r²SCAN+rVV10 gives C$_4$H$_{18}$N$_2$O$_9$P$_2$ (No. 2) an E$_{hull}$ of 83 meV atom⁻¹, a crystal binding energy relative to isolated atoms of 4.23 eV per atom and a mass density of 1.73 g/cm^3.
r²SCAN gives Ir-193 Mossbauer data on W-Ni-Ir compound W$_3$Ni$_2$Ir$_2$ (No. 65) an Ir Mössbauer isomer shift with respect to iridium metal of 0.87 mm/s.
r²SCAN gives the Rh-Cr-Ga compound Rh$_2$CrGa (No. 225) a volume-normalised absorption cross-section of a small spherical particle in water over 400–700 nm of 13 μm²/μm³ and a volume-normalised absorption cross-section of a small spherical particle in water over 700–1350 nm of 3.0 μm²/μm³.
r²SCAN predicts that Fr2Rb3AtO6 (C2/m) has an electron DOS effective mass of 0.57 m_0, an effective conduction band density of states (300 K) of 1.1e+19 per cm³, a spacing of the two lowest CBs of 2.75 eV, an effective mass of a hole (m*$_h$) of 8.7 m_0, a DOS effective mass m*$_{DOS}$ (holes) of 15 m_0 and a hole effective density of states (Nv) at room temperature of 1.5e+21 per cm³.
r²SCAN predicts that the Mg-Zr-Ti compound MgZrTi (No. 129) has a net spin moment of 0.00 μB/atom.
r²SCAN predicts that the yttrium palladium zinc germanide Y$_2$Pd$_3$ZnGe$_4$ (No. 115) has an average Bader volume per Y atom of 16.0 Å³, an average Bader volume per Pd atom of 20.7 Å³, an average Bader volume per Zn atom of 14.2 Å³ and an average Bader volume per Ge atom of 18.5 Å³.
r²SCAN shifted to the HSE06 gap predicts that RbZn$_4$AsP$_2$ (No. 123) has a calculated absorption threshold measured from the band-gap energy of 1.18 eV, a photon energy hν at the 10 per micron onset of direct absorption of 2.79 eV, an α$_{direct}$ at λ = 589 nm of 0.54 per μm and a photovoltaic efficiency limit of a 0.5 μm film from direct optical transitions of 14.7 %.
r²SCAN+rVV10 gives NpTeCl (No. 59) a CBM effective mass of 4.10 m_0.
HSE predicts that the barium manganese hydride BaMnH$_9$ (No. 194) has a calculated bandgap energy of 4.32 eV.
r²SCAN+U gives CuPtAsO$_6$ (No. 15) an As quadrupolar coupling magnitude of 31.0 MHz and an As NQR frequency ν$_{NQR}$ (highest line) of 15.9 MHz.
r²SCAN with spin–orbit coupling predicts that the strontium calcium oxide SrCa$_5$O$_6$ (No. 12) has a valence-band spin splitting Δ$_v$ of 0.00 meV, a coefficient α of the SOC-induced valence-band spin splitting of 0.00 eV Å, a spin splitting of the conduction band of 0.00 meV and a conduction band spin splitting parameter α$_c$ of 0.00 eV Å.
r²SCAN gives the calcium nickel nitride Ca$_2$NiN$_2$ (No. 139) a pressure derivative of the band gap of -14.1 meV/GPa, a calculated volume deformation potential of the band gap a$_V$ of 1.29 eV, a calculated hydrostatic deformation potential of the lowest direct gap (dE/d ln V) of 1.08 eV, a volume dependence of the magnetic moment, ∂ln m/∂ln V of 0.13 and a bulk modulus of 91.5 GPa.
r²SCAN predicts that Ni$_9$Si$_4$B$_2$ (No. 121) has an imaginary dielectric function ε$_2$ (interband only) at 0.5 eV of 45, an imaginary dielectric function ε$_2$ (interband only) at 0.75 eV of 27, an imaginary dielectric function ε$_2$ (interband only) at 1 eV of 30, an imaginary dielectric function ε$_2$ (interband only) at 1.25 eV of 32, an imaginary dielectric function ε$_2$ (interband only) at 1.5 eV of 25 and an imaginary dielectric function ε$_2$ (interband only) at 2 eV of 20.
r²SCAN predicts that BaOsF6 (R-3) has a T$_{Curie}$ of 5.4 K, a magnetic ordering temperature in the mean-field approximation of 7.3 K, a paramagnetic Curie–Weiss temperature of 7.3 K, a total magnon bandwidth W$_{mag}$ of 3.4 meV, a spin stiffness D of 8.1 meV Å² and a micromagnetic exchange stiffness of 0.06 pJ/m.
r²SCAN+U predicts that Cu$_2$CoTeO$_6$ (No. 15) has a volume dependence of the magnetic moment, ∂ln m/∂ln V of 0.08 and a bulk modulus of 124 GPa.
r²SCAN+rVV10 gives NaLi$_2$I$_2$Br (No. 36) an E$_{hull}$ of 50 meV atom⁻¹, a crystal binding energy relative to isolated atoms of 2.94 eV per atom, a mass density of 3.15 g/cm^3 and an E$_{form}$ (SOC) of -1.463 eV per atom.
r²SCAN predicts that the Rh-Pt-Ag compound RhPt$_2$Ag (No. 123) has a mean interband ε″ (800–2500 nm) of 62.
r²SCAN shifted to the HSE06 gap with spin–orbit coupling gives Ba3Pb2(BO3)3Br (C2221) a photon energy hν at the 1 per micron onset of direct absorption of 3.95 eV, a calculated absorption threshold measured from the band-gap energy of 0.24 eV, a photon energy hν at the 10 per micron onset of direct absorption of 4.31 eV, an α$_{direct}$ at λ = 589 nm of 0.00 per μm and a photovoltaic efficiency limit of a 0.5 μm film from direct optical transitions of 0.1 %.
r²SCAN gives the Ti-Ru-Al compound Ti$_4$Ru$_5$Al (No. 123) a ħω_p of 4.19 eV, a root mean square (RMS) electron velocity on the Fermi surface of 6.65 ×10⁵ m/s, a resistivity–mean free path product (ρλ) of 20.3 ×10⁻¹⁶ Ω m², a smallest intraband plasma frequency of 3.00 eV, a maximum plasma frequency of 4.67 eV and a resistivity–mean free path product along the best axis of 16.8 ×10⁻¹⁶ Ω m².
r²SCAN gives the Ni-Cu-Au compound NiCu$_3$Au$_2$ (No. 65) a reflectance at a wavelength of 450 nm of 58 %, a reflectance at a wavelength of 550 nm of 65 %, a reflectance at a wavelength of 633 nm of 69 % and a reflectance at a wavelength of 650 nm of 70 %.
r²SCAN predicts that the lanthanum nickel iridium arsenide La$_2$NiIr$_4$As$_3$ (No. 115) has an average Bader volume per La atom of 19.7 Å³, an average Bader volume per Ni atom of 12.1 Å³, an average Bader volume per Ir atom of 20.5 Å³ and an average Bader volume per As atom of 16.1 Å³.
r²SCAN gives the Ca-Pd-In compound CaPdIn (No. 62) a Ca 3d partial density of states at the Fermi level per eV per Ca atom of 0.29, a Pd 4d partial density of states at the Fermi level per eV per Pd atom of 0.18, an In 5s partial density of states at the Fermi level per eV per In atom of 0.057 and an In 5p partial density of states at the Fermi level per eV per In atom of 0.63.
r²SCAN predicts that the Mg-Ni-Sn compound MgNiSn$_3$ (No. 65) has a reflection dip wavelength λ$_{dip}$ of 460 nm and a reflectance at the dip of 57 %.
r²SCAN predicts that the rhodium tin bismuth telluride Rh$_7$SnBi$_2$Te$_2$ (No. 12) has a distance between the nearest rhodium and tellurium atoms of 2.59 Å, a distance between the nearest rhodium and bismuth atoms of 2.69 Å, a first-neighbor distance r(Rh–Rh) of 2.74 Å and a distance between the nearest rhodium and tin atoms of 2.74 Å.
r²SCAN predicts that the Ba-Y-Ag compound BaYAg$_{10}$ (No. 47) has a Bader partial charge averaged over Ba sites of 1.29 e, a Bader partial charge averaged over Y sites of 1.77 e and a Bader partial charge averaged over Ag sites of -0.31 e.
r²SCAN gives CaIrF6 (Fm-3m) a Bader partial charge averaged over Ca sites of 1.73 e, a Bader partial charge averaged over Ir sites of 2.24 e and a Bader partial charge averaged over F sites of -0.66 e.
r²SCAN+U predicts that the strontium tantalum molybdenum oxide Sr$_2$TaMoO$_6$ (No. 14) has a K/μ of 2.05, a longitudinal sound velocity v$_L$ of 6.39 km s⁻¹, a transverse acoustic velocity of 3.47 km s⁻¹, an average elastic wave velocity v$_m$ of 3.87 km s⁻¹, a Debye characteristic temperature of 489 K and a κ$_{min}$ of 1.3 W/m·K.
r²SCAN predicts that the calcium rhodium niobium oxide Ca$_2$RhNbO$_6$ (No. 14) has an E(VB) − E(VB−1) of 0.00 eV.
r²SCAN+rVV10 gives Ag$_4$I$_3$Br (No. 121) an E(VB) − E(VB−1) of 0.00 eV.
r²SCAN gives KInSi$_2$O$_6$ (No. 15) an enthalpy of formation of -2.63 eV per atom.
r²SCAN+U predicts that the lanthanum copper oxide LaCu$_3$O$_4$ (No. 223) has a cell volume per atom of 12.0 Å^3/atom.
r²SCAN gives Sc2NiSn (P21/m) an elastic stiffness constant C$_{46}$ of 2.4 GPa.